Calculated properties

When an O vacancy in amorphous In-Ga oxide (In:Ga = 1:5) (180-atom sample no. 6, Fermi level at the conduction band minimum, against ½O2) is calculated with r²SCAN (remark: a learned potential made the glass; not checked against measurements; corrected for the glass's own relaxation), the minimum formation energy among the sites for charge +2 is 2.45 eV.
When an O vacancy in amorphous InGaZnO4 (168-atom sample no. 5, Fermi level at the conduction band minimum, against ½O2) is calculated with r²SCAN (remark: a learned potential made the glass; not checked against measurements), the minimum formation energy among the sites for charge 0 is 2.82 eV.
We ran HISS on hydrogen interstitial (H_i) in amorphous Ga-Zn oxide with Ga:Zn = 1:2 (sample #2 (156 atoms), Fermi level at the CBM, relative to ½H2) (remark: a learned potential made the glass; not checked against measurements) and found that its minimum formation energy among the sites for charge +1 is -0.77 eV and its ΔE_f(q = -1) at the lowest-energy site, with q = -1 limited to the hydride is -0.01 eV.
When missing oxygen atom in amorphous Ga-Zn oxide with an Ga-to-Zn atomic ratio of 5:1 (sample #2 (174 atoms), Fermi level at the CBM, relative to ½O2) is calculated with HSE (remark: a learned potential made the glass; not checked against measurements), the minimum formation energy among the sites for charge +2 is 3.48 eV and the minimum formation energy among the sites for charge 0 is 2.98 eV.
We ran r²SCAN on oxygen vacancy in amorphous indium–gallium–zinc oxide (In:Ga:Zn atomic ratio 2:3:1) (average over samples, Fermi energy at the conduction band bottom, with respect to ½O2) (remark: a learned potential made the glass; not checked against measurements) and found that its minimum formation energy among the sites for charge +2 is 1.90 eV and its minimum formation energy among the sites for charge 0 is 2.74 eV.
We ran HSE on missing oxygen atom in amorphous In-Zn oxide with an In-to-Zn atomic ratio of 5:1 (sample #3 (174 atoms), Fermi level at the CBM, relative to ½O2) (remark: a learned potential made the glass; not checked against measurements; corrected for the glass's own relaxation) and found that its minimum formation energy among the sites for charge +2 is 0.89 eV and its minimum formation energy among the sites for charge 0 is 2.17 eV.
We ran r²SCAN on H interstitial defect in amorphous Ga2O3 (sample #3 (180 atoms), Fermi level at the CBM, relative to ½H2) (remark: a learned potential made the glass; not checked against measurements) and found that its minimum formation energy among the sites for charge +1 is -0.41 eV and its ΔE_f(q = -1) at the lowest-energy site, with q = -1 limited to the hydride is 0.59 eV.
When hydrogen interstitial (H_i) in amorphous In-Ga oxide with In:Ga = 1:1 (sample #6 (180 atoms), Fermi level at the CBM, relative to ½H2) is calculated with r²SCAN (remark: a learned potential made the glass; not checked against measurements), the minimum formation energy among the sites for charge +1 is -1.16 eV and the ΔE_f(q = -1) at the lowest-energy site, with q = -1 limited to the hydride is 1.11 eV.
We ran r²SCAN on interstitial hydrogen in amorphous indium gallium zinc oxide (In:Ga:Zn = 1:4:1) (sample #5 (174 atoms), Fermi level at the CBM, relative to ½H2) (remark: a learned potential made the glass; not checked against measurements; the trap may ionise in a larger cell) and found that its formation energy E_f at the most favorable site for OH with two neighboring trapped electrons at charge -1 is 0.32 eV.
We ran HSE06 (relaxed in HSE06) on interstitial hydrogen in amorphous indium gallium zinc oxide (In:Ga:Zn = 2:1:3) (sample #7 (162 atoms), Fermi level at the CBM, relative to ½H2) (remark: a learned potential made the glass; not checked against measurements; includes a lasting rearrangement of the glass) and found that its formation energy E_f at the most favorable site for OH with two neighboring trapped electrons at charge -1 is -0.73 eV.
We ran DD-PBE0 on hydrogen interstitial (H_i) in amorphous In-Zn oxide with In:Zn = 1:1 (sample #4 (162 atoms), Fermi level at the CBM, relative to ½H2) (remark: a learned potential made the glass; not checked against measurements; includes a lasting rearrangement of the glass) and found that its formation energy E_f at the most favorable site for OH with two neighboring trapped electrons at charge -1 is -0.39 eV.
When an O vacancy in amorphous In-Ga-Zn oxide (In:Ga:Zn = 2:1:1) (171-atom sample no. 5, Fermi level at the conduction band minimum, against ½O2) is calculated with HSE (remark: a learned potential made the glass; not checked against measurements; corrected for the glass's own relaxation), the minimum formation energy among the sites for charge +2 is 2.10 eV.
We ran r²SCAN on interstitial hydrogen in amorphous indium gallium zinc oxide (In:Ga:Zn = 3:2:1) (sample #8 (174 atoms), Fermi level at the CBM, relative to ½H2) (remark: a learned potential made the glass; not checked against measurements) and found that its minimum formation energy among the sites for charge +1 is -1.13 eV and its ΔE_f(q = -1) at the lowest-energy site, with q = -1 limited to the hydride is 0.60 eV.
When oxygen vacancy in amorphous indium–gallium–zinc oxide (In:Ga:Zn atomic ratio 4:1:1) (sample #7 (174 atoms), Fermi level at the CBM, relative to ½O2) is calculated with DD-PBE0 (remark: a learned potential made the glass; not checked against measurements; corrected for the glass's own relaxation), the minimum formation energy among the sites for charge 0 is 2.47 eV.
We ran HSE06 (relaxed in HSE06) on interstitial hydrogen in amorphous indium gallium zinc oxide (In:Ga:Zn = 5:1:6) (sample #7 (162 atoms), Fermi level at the CBM, relative to ½H2) (remark: a learned potential made the glass; not checked against measurements) and found that its minimum formation energy among the sites for charge +1 is -1.24 eV and its ΔE_f(q = -1) at the lowest-energy site, with q = -1 limited to the hydride is 0.75 eV.
We ran DD-PBE0 on an O vacancy in amorphous In-Zn oxide (In:Zn = 2:1) (168-atom sample no. 6, Fermi level at the conduction band minimum, against ½O2) (remark: a learned potential made the glass; not checked against measurements) and found that its minimum formation energy among the sites for charge +2 is 2.16 eV and its minimum formation energy among the sites for charge 0 is 2.30 eV.
When oxygen vacancy in amorphous indium–gallium–zinc oxide (In:Ga:Zn atomic ratio 1:3:2) (sample #3 (168 atoms), Fermi level at the CBM, relative to ½O2) is calculated with HSE06 (relaxed in HSE06) (remark: a learned potential made the glass; not checked against measurements), the minimum formation energy among the sites for charge +2 is 2.96 eV and the minimum formation energy among the sites for charge 0 is 2.35 eV.
When interstitial hydrogen in amorphous indium gallium zinc oxide (In:Ga:Zn = 4:2:3) (sample #1 (168 atoms), Fermi level at the CBM, relative to ½H2) is calculated with HSE (remark: a learned potential made the glass; not checked against measurements), the minimum formation energy among the sites for charge +1 is -1.28 eV, the ΔE_f(q = -1) at the lowest-energy site, with q = -1 limited to the hydride is 0.93 eV and the formation energy E_f at the most favorable site for OH with two neighboring trapped electrons at charge -1 is 0.82 eV.
When H interstitial defect in amorphous In2O3 (sample #2 (180 atoms), Fermi level at the CBM, relative to ½H2) is calculated with HSE (remark: a learned potential made the glass; not checked against measurements; includes a lasting rearrangement of the glass), the formation energy E_f at the most favorable site for OH with two neighboring trapped electrons at charge -1 is 0.61 eV.
When interstitial hydrogen in amorphous indium gallium zinc oxide (In:Ga:Zn = 1:1:2) (average over samples, Fermi energy at the conduction band bottom, with respect to ½H2) is calculated with HSE06 (relaxed in HSE06) (remark: a learned potential made the glass; not checked against measurements), the minimum formation energy among the sites for charge +1 is -0.96 eV and the ΔE_f(q = -1) at the lowest-energy site, with q = -1 limited to the hydride is 0.58 eV.
We ran HSE06 (relaxed in HSE06) on missing oxygen atom in amorphous Ga-Zn oxide with an Ga-to-Zn atomic ratio of 1:5 (sample #2 (150 atoms), Fermi level at the CBM, relative to ½O2) (remark: a learned potential made the glass; not checked against measurements; corrected for the glass's own relaxation) and found that its minimum formation energy among the sites for charge 0 is 2.44 eV.
When hydrogen interstitial (H_i) in amorphous In-Zn oxide with In:Zn = 1:2 (sample #2 (156 atoms), Fermi level at the CBM, relative to ½H2) is calculated with HSE (remark: a learned potential made the glass; not checked against measurements), the ΔE_f(q = -1) at the lowest-energy site, with q = -1 limited to the hydride is 0.90 eV and the formation energy E_f at the most favorable site for OH with two neighboring trapped electrons at charge -1 is 0.15 eV.
We ran DD-PBE0 on interstitial H in amorphous In-Ga-Zn oxide (In:Ga:Zn = 2:1:2) (mean over samples, Fermi level at the conduction band minimum, against ½H2) (remark: a learned potential made the glass; not checked against measurements) and found that its minimum formation energy among the sites for charge +1 is -0.96 eV and its ΔE_f(q = -1) at the lowest-energy site, with q = -1 limited to the hydride is 0.48 eV.
We ran r²SCAN on hydrogen interstitial (H_i) in amorphous In-Ga oxide with In:Ga = 2:1 (sample #8 (180 atoms), Fermi level at the CBM, relative to ½H2) (remark: a learned potential made the glass; not checked against measurements) and found that its minimum formation energy among the sites for charge +1 is -1.43 eV and its ΔE_f(q = -1) at the lowest-energy site, with q = -1 limited to the hydride is 1.46 eV.
We ran HSE on interstitial H in amorphous Ga-Zn oxide (Ga:Zn = 2:1) (168-atom sample no. 4, Fermi level at the conduction band minimum, against ½H2) (remark: a learned potential made the glass; not checked against measurements) and found that its minimum formation energy among the sites for charge +1 is -0.51 eV and its ΔE_f(q = -1) at the lowest-energy site, with q = -1 limited to the hydride is 0.06 eV.
We ran DD-PBE0 on oxygen vacancy in amorphous indium–gallium–zinc oxide (In:Ga:Zn atomic ratio 10:1:1) (sample #6 (177 atoms), Fermi level at the CBM, relative to ½O2) (remark: a learned potential made the glass; not checked against measurements; corrected for the glass's own relaxation) and found that its minimum formation energy among the sites for charge +2 is 1.62 eV and its minimum formation energy among the sites for charge 0 is 2.08 eV.